When ordered Al0.2In0.4Ga0.4Sb (P1, No. 1) is calculated with HSE06 (remark: doubtful: it includes the strain energy of another functional's geometry), the enthalpy of mixing ΔH_mix from the C2 end members In3Ga2Sb5 and Al3Ga2Sb5 is 0.915 meV per atom.